{"formula": "m-hafnium dioxide", "case": "Zr_Hf, total magnetic moment 0 μB for q = 0 and 1 μB for q = -1", "xc": "HSE", "remark": "from an extrapolated curve; such barriers missed their lab check, and real ones can be far lower", "ΔEb for electron capture, q = 0 (classical, from potential energy curves along the configuration coordinate) [eV]": 0.13, "Marcus barrier height for electron trapping at the defect with charge 0 [eV]": 0.14}
{"formula": "4H-carborundum", "case": "Ca_Si, at a cubic (k) Si lattice site, total spin moment 1 μB in the -1 charge state and 0 μB in the -2 charge state", "xc": "HSE", "remark": "such barriers missed their lab check, and real ones can be far lower", "ΔEb for electron capture, q = -1 (classical, from potential energy curves along the configuration coordinate) [eV]": 0.72, "Marcus barrier height for electron trapping at the defect with charge -1 [eV]": 0.78, "ΔEb for h⁺ capture (Marcus), initial charge state -2 [eV]": 0.74}